Simulation summary

According to harmonic transition-state theory on rev-vdW-DF2, the reaction AlH3(N(CH3)3)* → AlH3* + N(CH3)3* on Ru(0001) precovered with 13.8 Al per nm² (1.02 nm² cell) (remark: this method missed its lab check on clean surfaces' barriers; an adsorbed state may be short-lived; the surface itself rearranges; no saddle, as the path falls straight to the products; may be too fast, as any rise to the separated fragments isn't counted) has a log10 of the forward rate constant in s⁻¹ (200 °C) of 12.5, a log10 of the forward rate constant in s⁻¹ (300 °C) of 12.4 and a log10 of the forward rate constant in s⁻¹ (400 °C) of 12.4. According to harmonic transition-state theory on RPBE//rev-vdW-DF2, the reaction Mo((CH3)3CN)2(N(CH3)2)2* → Mo((CH3)3CN)2(CH3NCH2)(N(CH3)2)* + H* on Mo(110) precovered with 1.7 N(CH3)2 per nm² (1.75 nm² cell) (remark: may be too fast, as any rise to the separated fragments isn't counted; the reactant is unbound in this method, so this means little) has a log10 of the forward rate constant in s⁻¹ (200 °C) of 5.0, a log10 of the forward rate constant in s⁻¹ (300 °C) of 6.3 and a log10 of the forward rate constant in s⁻¹ (400 °C) of 7.3. At the harmonic transition-state theory on optB88-vdW//rev-vdW-DF2 level, the reaction Si(CH3)2(OCH(CH2N(CH3)2)(CH3))* → dmap* + Si(CH3)2* on Cu(111) (dmap: 1-dimethylamino-2-propoxide) (remark: the same calculation in rev-vdW-DF2 missed its lab check on barriers) shows a log10 of the forward rate constant in s⁻¹ (200 °C) of 1.1, a log10 of the forward rate constant in s⁻¹ (300 °C) of 3.2, a log10 of the forward rate constant in s⁻¹ (400 °C) of 4.8 and a log10 of the backward rate constant in s⁻¹ (300 °C, per site at unit coverages) of 9.0. According to harmonic transition-state theory on optB88-vdW//rev-vdW-DF2, the reaction Co(cyclo[CCHCHCHCH])(CO)2* → Co(CO)2* + cyclo[CCHCHCHCH]* on Co/Si-terminated CoSi(100) (remark: the same calculation in rev-vdW-DF2 missed its lab check on barriers; the barrier may be far too high, as the path may not begin at the reactant's lowest pose; only an estimate, as no saddle converged) has a log10 of the forward rate constant in s⁻¹ (200 °C) of 5.8, a log10 of the forward rate constant in s⁻¹ (300 °C) of 7.3, a log10 of the forward rate constant in s⁻¹ (400 °C) of 8.3 and a log10 of the backward rate constant in s⁻¹ (300 °C, per site at unit coverages) of 8.0. According to harmonic transition-state theory on rev-vdW-DF2, CH3N(CH)CH2CH2N(CH3)CH3(a) → CH3N(CH)CH2CH2N(CH2)CH3(a) + H(a) on CoAl(110)-Al/Co (remark: this method missed its lab check on barriers) has a log10 of the forward rate constant in s⁻¹ (200 °C) of 3.5, a log10 of the forward rate constant in s⁻¹ (300 °C) of 5.0, a log10 of the forward rate constant in s⁻¹ (400 °C) of 6.0 and a log10 of the backward rate constant in s⁻¹ (300 °C, per site at unit coverages) of 4.0. At the harmonic transition-state theory on rev-vdW-DF2 level, the reaction Ni(CH2CHCH2)(Cp)* → Ni(CH2CHCH2)* + (Cp)* on Ni/Si-terminated NiSi(111) (remark: this method missed its lab check on barriers; DFT didn't follow the whole path) shows a log10 of the forward rate constant in s⁻¹ (200 °C) of 9.3, a log10 of the forward rate constant in s⁻¹ (300 °C) of 10.0, a log10 of the forward rate constant in s⁻¹ (400 °C) of 10.4, a log10 of the backward rate constant in s⁻¹ (300 °C, per site at unit coverages) of -9.7 and a log10 of the reaction probability per collision from the gas (300 °C) of 0.0. According to harmonic transition-state theory on rev-vdW-DF2, CH3OH* dissociation to CH3O* + H* on CO/Rh(111) with 9.9 CO species/nm² (1.01 nm² cell) (remark: this method missed its lab check on clean surfaces' barriers; the barrier may be too high, as the path starts above the reactants' lowest state) has a log10 of the forward rate constant in s⁻¹ (200 °C) of 0.2, a log10 of the forward rate constant in s⁻¹ (300 °C) of 2.4, a log10 of the forward rate constant in s⁻¹ (400 °C) of 3.9, a log10 of the backward rate constant in s⁻¹ (300 °C, per site at unit coverages) of 5.9 and a log10 of the reaction probability per collision from the gas (300 °C, if the layer doesn't block it) of -8.8. At the harmonic transition-state theory on r2SCAN+rVV10//rev-vdW-DF2 level, the surface reaction MoF5* + SiH3* ⟶ MoF4* + SiH3F* on the Si-terminated Mo3Si(110) slab (remark: the same calculation in rev-vdW-DF2 missed its lab check on barriers) shows a log10 of the forward rate constant in s⁻¹ (200 °C, per site at unit coverages) of 6.9, a log10 of the forward rate constant in s⁻¹ (300 °C, per site at unit coverages) of 7.9 and a log10 of the forward rate constant in s⁻¹ (400 °C, per site at unit coverages) of 8.6.